Simulation summary

Task: estimate the HISS result for W_Ga point defect close to the interface of amorphous Al₂O₃ on amorphous InGa₃Zn₂O₈ (d_int = 6.3 Å (in a-InGa₃Zn₂O₈, from interface #1)) (remark: one site in one model; includes a wider rearrangement of the stack; the same calculation in HSE06 missed its lab check).
Answer: defect level (+3/+2) above EV of a-InGa₃Zn₂O₈ 2.68 eV

Task: estimate the HSE06 hybrid DFT result for H_i near the a-HfO₂/a-InGa₃Zn₂O₈ interface (site in a-HfO₂ at 3.8 Å from interface no. 2, bound to 1 O in the +1 state and to 3 Hf in the -1 state) (remark: one site in one model; one charge is only metastable; this method missed its lab check).
Answer: defect level (+1/0) above EV of a-InGa₃Zn₂O₈ 5.53 eV, thermodynamic transition level (+1/0), energy below the conduction band minimum of amorphous InGa₃Zn₂O₈ -2.67 eV, defect level (+1/0) above EV of a-HfO₂ 5.44 eV and thermodynamic transition level (+1/0), energy below the conduction band minimum of amorphous HfO₂ 0.11 eV